Calculated properties

r²SCAN gives Ti$_{3}$Sn$_{7}$O$_{20}$ (Cmmm, #65) a volume of 11.6 Å³ per atom.